clean Si(001)-(2×1) surface, band of the symmetric Si-Cl stretch of Cl bonded to Si (one mode per cell) at the reacting site after the step SiH2Cl2(g) → SiHCl2* + H* (at the two atoms of one dimer (bare Si and bare Ge)), 2.4 nm² per periodic cell by rev-vdW-DF2 (remark: not checked against measurements; the product may have lower forms) -> IR intensity per cell from the dynamic dipole normal to the surface 36 km/mol
a-SiO2 (4.1 OH/nm²), band of the symmetric Si-Cl stretch of Cl bonded to Si (mixed with the motion of the slab's own bonds; skeletal bend at Si bonded to three Cl and O; one mode per cell) at the reacting site after the step O-H* + SiCl4 → O-SiCl3* + HCl, 1.5 nm² per periodic cell by DFT-PBEsol (remark: not checked against measurements; one small patch, and a learned potential made the glass; the product may have lower forms; less sure, as it couples to atoms that were held; rough, from few k-points) -> in-plane IR intensity per cell (x + y) 77 km/mol
surface-hydroxylated α-Al2O3(0001) with bridge-bonded OH at an areal density of 15.3 nm⁻², band of the bend of OH bonded to two Al (the 2nd highest in wavenumber of 3 such; 2 modes per cell) at the reacting site before the step O-H* + MoCl5 → O-MoCl4* + HCl, 1.4 nm² per periodic cell by DFT-PBEsol (remark: not checked against measurements; less sure, as it couples to atoms that were held) -> IR intensity per cell from the dynamic dipole normal to the surface 1.6 km/mol
β-Si3N4(0001) with 6.0 Si-H and 6.0 NH per nm², band of the antisymmetric Si-N stretch of NH bonded to two Si (mixed with the bend of SiH bonded to three N; bend of NH bonded to two Si; 9 modes per cell), 1.5 nm² per periodic cell by rev-vdW-DF2 (remark: not checked against measurements) -> IR intensity per cell from the dynamic dipole normal to the surface 13 km/mol
AlN(10-10) with 1 ML NH2 atop surface Al and 1 ML H atop surface N (one per site), band of the wag of CH2 bonded to C and N (2 modes per cell) at the reacting site after the step N-H* + Hf(NEtMe)4 → N-Hf(NEtMe)3* + HNEtMe, 0.9 nm² per periodic cell by DFT-PBEsol (remark: not checked against measurements; the product may have lower forms) -> IR intensity per cell from the dynamic dipole normal to the surface 0.2 km/mol